Computed values

r²SCAN predicts that ZrPtCu4 intermetallic (space group F-43m, no. 216) has an avg. Bader vol. (Zr) of 12.8 Å^3, an avg. Bader vol. (Pt) of 20.6 Å^3 and an avg. Bader vol. (Cu) of 11.8 Å^3.